{"compound": "La-for-Ba substitution at the (100) 180° domain wall of tetragonal BaTiO3", "system": "a and b fixed to the SrTiO3 lattice, q = +1, defect site (0, 0, 0) in the paraelectric reference cell, 65 Å² of wall per defect, wall kept planar as it moves", "method": "HSE06 on r2SCAN+rVV10 geometries", "remark": "not checked against measurements; may not be converged with the cell's length", "intrinsic domain-wall motion barrier (no defect) for the same wall area [eV]": 0.413}
{"compound": "dissociation of adsorbed CH2CHC into CHCHC* and H* on Si-terminated NiSi2(111)", "method": "RPBE//rev-vdW-DF2", "remark": "not checked against measurements", "ΔEr (each adsorbed species calculated separately) [eV]": 0.12}
{"compound": "ScCu2Si2", "space_group": "I4/mmm", "system": "(100) top surface, current along [010], single crystal with fully diffuse surfaces", "method": "r2SCAN + a Boltzmann size-effect model", "remark": "not checked against measurements; its bulk resistivity comes from a calculation that missed its lab check", "ρ_film (5 nm, 295 K) [micro-ohm cm]": 29.1, "ρ_film (10 nm, 295 K) [micro-ohm cm]": 20.2, "ρ_film (20 nm, 295 K) [micro-ohm cm]": 14.9}
{"compound": "interfacial Si vacancy (V_Si) at SiO2/Si(001), model 3", "system": "Si side of interface 1, d = 3.4 Å", "method": "hybrid DFT (HSE06)", "remark": "one site in one model; shallow levels aren't counted; a nearby site is lower; a lower state of another sort isn't counted; includes a wider rearrangement of the stack", "equilibrium charge state at EF = E_VBM of Si [e]": 0.00, "stable charge state with the Fermi level at the conduction band minimum of Si [e]": -1}
{"compound": "SiH3CH3 adsorbed on Si-terminated IrSi(011) (axes b < a < c) precovered with 3.2 (Cp) per nm²", "system": "1.57 nm² cell", "method": "r2SCAN+rVV10//rev-vdW-DF2", "remark": "the same calculation in rev-vdW-DF2 missed its lab check on clean surfaces", "chemisorption or physisorption energy (negative if bound) [eV]": -0.32}
{"compound": "a parallel bilayer of SnSe2 on GaSe with its upper layer shifted 1/6 of the cell's long diagonal from AbbA AbC stacking", "system": "sites lettered from the bottom, anions in capitals, strained to a common lattice, AbbA BcA is at 1/3", "method": "r2SCAN+rVV10", "remark": "not checked against measurements", "total energy with respect to AbbA BcA stacking [meV per unit cell]": 44.93, "interlayer spacing d (between the facing atomic planes) [Å]": 3.614, "potential step (top vacuum minus bottom vacuum) [mV]": -47.6}
{"compound": "Ta(NH)Br3* → Ta(HBr)NBr2* on the N-terminated ε-TaN(10-11) surface", "method": "rev-vdW-DF2", "remark": "this method puts whole depositions too far uphill", "ΔEr (each adsorbed species calculated separately) [eV]": 1.69}
{"compound": "acetic acid adsorbed on bare amorphous InGaZnO4", "system": "coverage 0.86 per nm², reacted: split into C2H3O2 (on In and Zn) and H (on O), 1 O-H bond opened", "method": "rev-vdW-DF2//r2SCAN+rVV10", "remark": "not checked against measurements; one small patch, and a learned potential made the glass; other products may be lower", "reactive chemisorption energy, gas-phase reference (negative = exothermic) [eV]": -2.00}